Simulation summary

RbBi(SeO4)2 in P-3 by DFT-r2SCAN => electron occupation of the 4p subshell per selenium atom 1.4, Se 4p-band center vs. VBM (occupied states) -5.44 eV, electron occupation of the 2p subshell per oxygen atom 4.9, O 2p-band center vs. VBM (occupied states) -2.42 eV
Ag4Zn2Sn in I4/mmm by DFT-r2SCAN => electron occupation of the 4d subshell per silver atom 9.9, occupied Ag 4d band center relative to the Fermi level -5.06 eV, electron occupation of the 3d subshell per zinc atom 10, occupied Zn 3d band center relative to the Fermi level -7.55 eV, electron occupation of the 5s subshell per tin atom 1.8, occupied Sn 5s band center relative to the Fermi level -6.83 eV
Hf2Cu2Ga in P4/mbm by DFT-r2SCAN => electron occupation of the 4p subshell per gallium atom 2.8, occupied Ga 4p band center relative to the Fermi level -2.79 eV
CsK4Pd3F12 in Im-3 by DFT-r2SCAN => electron occupation of the 5p subshell per cesium atom 5.9, occupied Cs 5p band center relative to the Fermi level -7.23 eV, electron occupation of the 3p subshell per potassium atom 6.0, occupied K 3p band center relative to the Fermi level -11.21 eV, electron occupation of the 4d subshell per palladium atom 8.2, occupied Pd 4d band center relative to the Fermi level -1.57 eV
C10H15N3OS in P-1 by r²SCAN+rVV10 => electron occupation of the 2p subshell per carbon atom 2.7, C 2p-band center vs. VBM (occupied states) -5.14 eV, electron occupation of the 1s subshell per hydrogen atom 0.6, H 1s-band center vs. VBM (occupied states) -5.19 eV, electron occupation of the 2p subshell per oxygen atom 4.7, O 2p-band center vs. VBM (occupied states) -3.06 eV
CsKPaCl6 in P-31c by r²SCAN+rVV10 => electron occupation of the 5p subshell per cesium atom 6.0, Cs 5p-band center vs. VBM (occupied states) -8.79 eV, electron occupation of the 3p subshell per potassium atom 6.0, K 3p-band center vs. VBM (occupied states) -14.35 eV, electron occupation of the 6d subshell per protactinium atom 2.2, electron occupation of the 5f subshell per protactinium atom 1.8
PrAuGe in P6_3mc by DFT-r2SCAN => electron occupation of the 5d subshell per praseodymium atom 2.1, occupied Pr 5d band center relative to the Fermi level -2.85 eV, electron occupation of the 5d subshell per gold atom 9.5, occupied Au 5d band center relative to the Fermi level -5.36 eV, electron occupation of the 4s subshell per germanium atom 1.5, occupied Ge 4s band center relative to the Fermi level -8.90 eV
Hf5Ti2In5 in C2/m by DFT-r2SCAN => electron occupation of the 5d subshell per hafnium atom 3.1, occupied Hf 5d band center relative to the Fermi level -1.87 eV, electron occupation of the 3d subshell per titanium atom 2.9, occupied Ti 3d band center relative to the Fermi level -1.38 eV, electron occupation of the 5s subshell per indium atom 1.1, occupied In 5s band center relative to the Fermi level -6.27 eV
La4GeAsS2 in P2/m by r²SCAN+rVV10 => electron occupation of the 5d subshell per lanthanum atom 2.0, electron occupation of the 4f subshell per lanthanum atom 0.2, occupied La 4f band center relative to the Fermi level -2.11 eV, electron occupation of the 4s subshell per germanium atom 1.3, occupied Ge 4s band center relative to the Fermi level -7.55 eV, electron occupation of the 4p subshell per germanium atom 3.0
C2Br2F4 in P2_1/c by r²SCAN+rVV10 => electron occupation of the 2p subshell per carbon atom 1.5, C 2p-band center vs. VBM (occupied states) -6.93 eV, electron occupation of the 4p subshell per bromine atom 5.0, Br 4p-band center vs. VBM (occupied states) -1.02 eV, electron occupation of the 2p subshell per fluorine atom 5.2, F 2p-band center vs. VBM (occupied states) -5.42 eV
La2Zn3Ga5 in Ibam by DFT-r2SCAN => electron occupation of the 4s subshell per gallium atom 1.2, occupied Ga 4s band center relative to the Fermi level -6.63 eV, electron occupation of the 4p subshell per gallium atom 2.5, occupied Ga 4p band center relative to the Fermi level -3.10 eV
LiTl2AcCl6 in P21/c by r²SCAN+rVV10 => electron occupation of the 3p subshell per chlorine atom 5.5, Cl 3p-band center vs. VBM (occupied states) -1.57 eV